LDA + Kubo-Greenwood on PBEsol geometries gives a random distribution of Re on the Cu sublattice of copper dialuminide in I4/mcm, tetragonal (Cu-site fraction 9%, overall site fraction 2.9/100, no phonons, direction-averaged) an electrical resistivity in the T → 0 limit of 33.2 uOhm cm and a specific residual resistivity of the defects ρ0/c of 12 μΩ cm per % of sites.
HSE06 on r2SCAN geometries predicts that a Zn atom (bonded to 4 O; 3.23 Å from the defect) at interstitial H (charge -1; as H on metal; nearest metals Ga at 1.6 Å, Zn at 2.0 Å, Ga at 3.1 Å, Zn at 3.1 Å and Zn at 3.2 Å) in amorphous Ga-Zn mixed oxide with a molar Ga-to-Zn ratio of 5:1 (remark: such values missed their lab check; a learned potential made the glass; usually not the lowest form at this charge; includes a lasting rearrangement of the glass) has a nuclear quadrupole coupling constant C_Q of ⁶⁷Zn of -14.8 MHz.
r2SCAN predicts that InP:Mn (F-43m, N_Mn = 6.1×10²⁰ cm⁻³, 3.12% of In sites) (periodic array of neutral dopants, undoped r2SCAN+rVV10 lattice, site symmetry -43m, no SOC) (remark: not checked against measurements) has a doping-induced energy shift of the lowest VBM sublevel, majority spin of -0.453 eV, a spectral weight of the lowest level of the split valence band edge (majority spin) of 18 %, a majority-spin VB edge shift (doped − undoped), second-lowest split level of 0.231 eV and a VBM spectral weight in the second lowest of its split levels (majority spin) of 81 %.
harmonic transition-state theory on r2SCAN+rVV10//rev-vdW-DF2 predicts that dissociation of adsorbed AlI4 into AlI3* and I* on Al-terminated Al3Ti(110) (remark: the same calculation in rev-vdW-DF2 missed its lab check on barriers) has a log₁₀(k_−1/s⁻¹), reverse step, per site with θ = 1 for each reacting adsorbate, T = 300 °C of -2.6.
G0W0@ωB97X-D3(BJ)//ωB97X-D3(BJ) gives gaseous SeMe2 (name: dimethylselenium) a BE of occupied level 1 (levels counted from the highest, degeneracies grouped) of 8.3 eV, a BE of occupied level 2 (levels counted from the highest, degeneracies grouped) of 11.1 eV, a BE of occupied level 3 (levels counted from the highest, degeneracies grouped) of 12.3 eV, a BE of occupied level 4 (levels counted from the highest, degeneracies grouped) of 14.6 eV, a BE of occupied level 5 (levels counted from the highest, degeneracies grouped) of 15.2 eV and a BE of occupied level 6 (levels counted from the highest, degeneracies grouped) of 19.5 eV.
DD-r2SCAN gives a complex of chlorine incorporated on the oxygen sublattice and magnesium incorporated on the gallium sublattice in β-gallium sesquioxide in C2/m, monoclinic (most stable geometry for each charge state) (remark: the supercell may bias an open shell's anisotropy; not checked against measurements) a strain derivative of the defect formation energy, dE_f/dε, for biaxial tension in the (001) plane, q = +1, EF at the VBM of -165 meV/% and a strain coefficient of the formation energy for uniaxial stress along [100], tension positive, charge state q = +1, EF = VBM of -27 meV/%.
r2SCAN predicts that O-vacancy defect near the interface between Si4O5N2 and Si(001) (in the amorphous Si4O5N2, 4.7 Å away from interface 1) (remark: one site in one model; the defect moves or rebonds away from this site; its rebonding leaves an atom further out short of a bond; the same calculation in HSE06 missed its lab check) has a +1/0 trap level above the silicon valence band edge of 0.10 eV.
r2SCAN gives nitrogen hopping between interstitial positions in cuprite red copper oxide (path: the lowest for long-range travel, charge +1) (remark: a rival form or path lies close; the supercell may bias an open shell's anisotropy; not checked against measurements) a minimum eigenvalue of ΔPij = Pij(saddle) − ⟨Pij(ground state)⟩, averaged over orientations, P being the elastic dipole tensor (positive for expansion) of -6.2 eV, an intermediate principal component of the activation elastic dipole, saddle point minus orientation-averaged ground state (positive if it expands the crystal) of -3.9 eV and a ΔP_max, largest principal elastic dipole of the transition state after subtracting the orientation-averaged ground-state dipole (positive for dilatation of the crystal) of -0.2 eV.
r2SCAN predicts that cleavage on the (311) plane of CeO2 in Fm-3m (fluorite-type structure, cut between atomic planes 0.82 Å apart, with O outermost on both sides) has a rigid-body separation energy E_sep at a crack opening of 0.15 Å of 0.128 J/m², a rigid-body separation energy E_sep at a crack opening of 0.3 Å of 0.443 J/m², a rigid-body separation energy E_sep at a crack opening of 0.45 Å of 0.864 J/m², a rigid-body separation energy E_sep at a crack opening of 0.6 Å of 1.331 J/m², a rigid-body separation energy E_sep at a crack opening of 0.64 Å of 1.458 J/m² and a rigid-body separation energy E_sep at a crack opening of 0.8 Å of 1.961 J/m².
PBEsol ΔSCF on r2SCAN+rVV10 geometries gives a surface O atom (bonded to H and Ti, and to Ti of the adsorbate; 0.3 Å above the adsorbate-free surface's top heavy atom) beside the adsorbed product of the step O-H* + TiBr4 → O-TiBr3* + HBr on hydroxylated anatase TiO2 (001) facet with 4.7 singly coordinated OH groups per nm² (at a coverage of 0.78/nm²) (remark: its lab check passed, but had no case like this; the real surface's full reconstruction is left out; the product may have lower forms) a binding energy Eb of the oxygen 1s level with respect to the vacuum level of the surface without adsorbates (calibrated to one measured line) of 537.26 eV and a ΔEB(O 1s) relative to the substrate line of 1.58 eV.
RPBE gives Cl diffusion along the Σ19 (116)[1-10] symmetric tilt grain boundary in bcc Mo (remark: the same calculation in r2SCAN missed its lab check) an energy change on segregation from the lowest-energy site in bulk Mo (negative if energetically favourable) of -2.78 eV.
DD-PBE0 on HSE06 geometries predicts that a complex of aluminum incorporated on the zirconium sublattice and tantalum incorporated on the zirconium sublattice in monoclinic zirconium(IV) oxide in P21/c, monoclinic (spin-1/2 center with charge -1 and roughly C1 symmetry) has a sum of Al atomic spin populations of 0.00 electrons, a sum of O atomic spin populations of 0.25 electrons, a sum of Ta atomic spin populations of 0.58 electrons and a sum of Zr atomic spin populations of 0.16 electrons.